{"compound": "Rb₃As", "space_group": "P6₃/mmc, hexagonal", "method": "HSE06 hybrid DFT", "theoretical smallest direct gap [eV]": 0.56}